First-principles data

At the HSE06 on r²SCAN geometries level, stannic oxide (space group P4_2/mnm, no. 136) (rutile type, shear system (110)[001], other stress components held at zero) (remark: the same calculation in r2SCAN missed its lab check) shows a theoretical shear strength estimated at the r2SCAN peak-stress strain of 20.8 GPa. According to HSE06, a La substitutional on Hf neighboring an Al substitutional on Hf in ordered Hf0.5Zr0.5O2 (space group Pc, no. 7) (polar orthorhombic phase, Hf and Zr in alternate (001) planes, charge -1, spin 1/2, about C1 symmetry, nucleus: Zr with 7 O at 2.06 to 2.29 Å, 3.55 Å from the atom with the most spin) (remark: this charge is never the stable one; the isotropic part lacks core polarization) has a ⁹¹Zr dipolar hyperfine term T (A∥ = a_iso + 2T) of -0.44 MHz. At the HSE06-D3(BJ)//r²SCAN+rVV10 level, the ligand transfer F* + SiF2Cl2 → Cl* + SiF3Cl, which hands Cl to a top Zn atom (originally bonded to 4 F and 1 O) on fluorinated hexagonal wurtzite (P6_3mc) ZnO(10-10) with 11.9 F/nm² (1.34 nm^2 surface supercell) (remark: r2SCAN+rVV10 missed its lab check on barriers; the surface is metastable, as it has a lower form) shows a ΔE‡ relative to the adsorbed state of 0.43 eV, an apparent activation barrier relative to the separated reactants of -0.04 eV, a barrier for the reverse step, starting from the adsorbed products of 1.50 eV and an overall energy barrier, desorption included (largest energy rise from any state to any later state) of 0.43 eV. At the HSE06 level, F on O's site next to a vacancy of Be in wurtzite BeO (space group P63mc) (in its lowest form at each charge) (remark: not checked against measurements) shows a change in defect formation energy at -1.5% volumetric strain under hydrostatic deformation, charge state 0 of 57 meV, a change in defect formation energy at +1.5% volumetric strain under hydrostatic deformation, charge state 0 of -66 meV, an E_form(ε_biax = -2%) − E_form(ε_biax = 0), (001) plane, q = 0 of 59 meV, an E_form(ε_biax = +2%) − E_form(ε_biax = 0), (001) plane, q = 0 of -155 meV, an E_form(ε = -1%) − E_form(ε = 0), uniaxial σ ∥ [100], q = 0, lowest-energy orientation of -3 meV and an E_form(ε = +1%) − E_form(ε = 0), uniaxial σ ∥ [100], q = 0, lowest-energy orientation of -41 meV. According to r²SCAN with semicore states, an O atom (bonded to 2 In and 1 Ga at 1.84 to 2.28 Å) in indium gallium oxide (amorphous, 1 In per 2 Ga) (defect-free, melt-quenched sample 6) (remark: such values missed their lab check; a learned potential made the glass) has a ¹⁷O C_Q of 4.92 MHz. At the GGA-PBEsol level, the band of the wag of BH2 bonded to two Ge (one mode per cell) at the reacting site after the step B2H6(g) → BH3* + BH3(g) (at two bonded surface atoms (bare Ge and bare Ge)) on H-terminated Si(110) (apart from the reaction site) (supercell cross-section 1.3 nm²) (remark: the product may have lower forms) shows a band position (harmonic approximation) of 676 1/cm. At the r²SCAN level, a vanadium substitutional on Si in tantalum disilicide (space group P6_222, no. 180) shows a Bader charge on V of 0.72 e, a local magnetic moment on V of 0 μB, a relaxation volume of 3.2 Å^3, a shortest V-Si interatomic distance of 2.58 Å and a shortest V-Ta interatomic distance of 2.63 Å. According to PBEsol ΔSCF on r²SCAN geometries, O on As's site next to Si on Al's site in zinc-blende AlAs (space group F-43m) (charge 0, atom: Al with 1 O at 1.89 Å and 3 As at 2.46 to 2.52 Å, 1.9 Å from the defect) (remark: such values missed their lab check, which had only other elements; one k-point can split like atoms by about 0.3 eV) has an Al 2p core-level shift relative to the perfect crystal of 0.75 eV. At the rev-vdW-DF2 level, the reaction Hf(N(CH3)2)2(Cp)* → Hf(N(CH3)2)2* + (Cp)* on Hf/N-terminated HfN(100) (remark: the barrier may be too low, as DFT didn't follow the whole path; a much lower path may exist; DFT didn't follow the whole path) shows a transition-state Hf–C bond length for the bond being broken of 3.22 Å, a transition-state imaginary-mode wavenumber with immobile slab atoms, sign dropped of 41 1/cm, a q_ads(TS), net Bader charge of -0.90 e and a zero-point vibrational energy correction to the forward reaction barrier of -0.13 eV. According to PBE0-D3(BJ)/SMD//B3LYP-D4, HF2⁻ attack on a Ga(OH)F(H2O)-NHGa(OH)2(H2O) cluster representing GaN with Ga–N bond rupture in aqueous medium (plus 3 explicit H2O, etchant conc. 1 M, route beginning with attachment of the incoming group to the metal) (remark: this method missed its lab check; the change with temperature is unreliable; the metal has fewer neighbors than in many solids, so may react far more easily than its film; the metal may hold too few waters; ωB97M-V's barriers on metals are below measured ones; forms with a further bridge, which can be much lower, were left out) has a log10 k (Eyring, per bond, k in s⁻¹, 80 °C, 1 M etchant) of 3.6. At the HSE06 level, the H interstitial neighboring a vanadium substitutional on Si in 4H-silicon carbide (space group P6_3mc, no. 186) (4H polytype, charge -1, spin 1/2, on the hexagonal site of Si, about Cs symmetry, nucleus: H with 1 V at 1.66 Å and 2 Si at 1.86 to 1.91 Å, part of the defect, 1.66 Å from the atom with the most spin) (remark: a mean over unlike nuclei or directions) shows a smallest-magnitude principal value of the ¹H hyperfine tensor of 2.50 MHz, a ¹H A-tensor principal component of second-largest magnitude of -45.0 MHz and a largest-magnitude principal value of the ¹H hyperfine tensor of -51.5 MHz. At the RPBE on rescaled r²SCAN geometries level, Br trapped at a vacancy of Ti in Ti5Si3 (space group P63/mcm) (the lowest of the inequivalent Ti sites, Br next to 5 Ti and 3 Si, including the vacancy's formation, Br taken from HBr with release of H2, removed Ti referred to the pure element) (remark: not checked against measurements) shows a dissolution energy neglecting zero-point vibrations of 3.06 eV and a solution energy including r2SCAN zero-point energy of 3.07 eV. At the r²SCAN level, an In atom (bonded to 6 O; 3.79 Å from the defect) at interstitial H (charge -1; as a hydroxyl; nearest metals In at 2.6 Å, Zn at 2.7 Å, In at 2.7 Å, Zn at 2.9 Å and Zn at 2.9 Å) in indium zinc oxide (amorphous, 1 In per 3 Zn) (remark: such values missed their lab check, which had only other elements; a learned potential made the glass; it may ionize in a larger cell; metals trap two of the electrons, and in HSE06 such forms are almost never as stable as charge +1; includes a lasting rearrangement of the glass) shows a ¹¹⁵In quadrupolar coupling constant C_Q of 235 MHz and a η (EFG) of 0.58. According to DD-r²SCAN + one-dimensional multiphonon theory with HSE06 coupling, an Au substitutional on Ti in tetragonal STO (spin state with total moment 0 μB for defect charge +1 and 1 μB for defect charge 0) (remark: one charge is never the lowest (negative U); the carrier changes its orbital on the way; depends on the cell's size; may include a distortion of the host itself; from an extrapolated curve; other routes probably dominate; such values missed their lab check badly, and real capture can be far faster) has a direct multiphonon electron capture cross-section at 300 K, charge state +1 of 1.7e-16 cm². At the HSE06 level, a single gold atom adsorbed on a suspended BiOCl monolayer shows a favoured charge state q for EF in the middle of the gap of 1 e, a most positive thermodynamically stable charge of 1 e and a lower end of the range of stable charges of -1 e. At the G0W0@ωB97X-D3(BJ)//ωB97X-D3(BJ) level, gaseous GeF2 (name: difluorogermylene) shows an ionization energy of occupied level 1, counted from the highest, degenerate levels grouped of 11.9 eV, an ionization energy of occupied level 2, counted from the highest, degenerate levels grouped of 14.5 eV, an ionization energy of occupied level 3, counted from the highest, degenerate levels grouped of 15.4 eV, an ionization energy of occupied level 4, counted from the highest, degenerate levels grouped of 16.1 eV and an ionization energy of occupied level 5, counted from the highest, degenerate levels grouped of 18.9 eV.